Computed values

According to r2SCAN+U, Li$_{2}$Cr(CO$_{3}$)(PO$_{4}$) (P2$_{1}$, monoclinic) has a density of 2.86 g/cm³ and an energy above competing phases of 27 meV/atom. At the DFT-r2SCAN level, intermetallic Ag$_{2}$Au$_{7}$ (P-31m, trigonal) shows a density of 16.85 g/cm³, an energy above competing phases of 12 meV/atom, a cohesive energy of 3.34 eV/atom and a states at Fermi level of 0.26 per eV per atom. At the DFT-r2SCAN level, intermetallic FePt$_{8}$ (I4/mmm, tetragonal) shows a density of 19.86 g/cm³, an energy above competing phases of -17 meV/atom, a cohesive energy of 5.74 eV/atom and a states at Fermi level of 0.84 per eV per atom. At the DFT-r2SCAN level, Mg6IrTl2 (P-62m) shows a density of 6.61 g/cm³, an energy above competing phases of -13 meV/atom, a cohesive energy of 2.59 eV/atom and a states at Fermi level of 0.30 per eV per atom. According to r2SCAN+rVV10, Hg$_{4}$Te$_{2}$SeS (I-42m, tetragonal) has a density of 7.85 g/cm³, an energy above competing phases of 37 meV/atom, a cohesive energy of 1.89 eV/atom and a states at Fermi level of 0.01 per eV per atom. According to r2SCAN+rVV10, Zn$_{8}$Te$_{7}$S (F-43m, cubic) has a density of 5.57 g/cm³, an energy above competing phases of 30 meV/atom and a cohesive energy of 2.67 eV/atom. At the rev-vdW-DF2 level, AlSe (aluminium monoselenide) (P6$_{3}$/mmc, hexagonal) shows a density of 3.50 g/cm³ and an energy above competing phases of -5 meV/atom. At the DFT-r2SCAN level, BeAl$_{2}$SiN$_{4}$ (Pmn2$_{1}$, orthorhombic) shows a density of 3.25 g/cm³, an energy above competing phases of 26 meV/atom and a cohesive energy of 5.84 eV/atom. According to r2SCAN+rVV10, AlCl3 (C2/m, no. 12) has a density of 2.51 g/cm³, an energy above competing phases of -531 meV/atom and a cohesive energy of 3.78 eV/atom. In the lab, it shows a density of 2.44 g/cm³ (D015) and a cohesive energy of 1395.6 kJ/mol, or 3.6161 eV per atom (298.15 K, enthalpy of atomisation at 298 K). According to DFT-r2SCAN, intermetallic Sc$_{2}$IrCd (P4/mmm, tetragonal) has a density of 8.56 g/cm³, an energy above competing phases of -2 meV/atom, a cohesive energy of 4.79 eV/atom and a states at Fermi level of 0.51 per eV per atom. According to rev-vdW-DF2, 3R-molybdenum(IV) selenide (R3m, rhombohedral) has a density of 6.86 g/cm³ and an energy above competing phases of -265 meV/atom. As measured, MoSe2 (P63/mmc) has a density of 6.9 g/cm³. At the DFT-r2SCAN level, rock salt yttrium monoarsenide shows a density of 5.51 g/cm³, an energy above competing phases of -293 meV/atom, a cohesive energy of 5.32 eV/atom and a states at Fermi level of 0.08 per eV per atom. As measured, it has a density of 5.59 g/cm³ (cubic) and a cohesive energy of 1043 kJ/mol (heats of formation).